{"formula": "bilayer of BiTeCl (Te-Bi-Cl from the bottom) on BiTeCl (Cl-Bi-Te from the bottom) sliding from AcB CaB to AcB AbC stacking", "case": "stacking written from the bottom layer up, anion sites capitalized", "xc": "LDA", "remark": "not checked against measurements", "2D elastic constant C11 of one layer [N/m]": 32.0, "2D elastic constant C12 of one layer [N/m]": 8.3}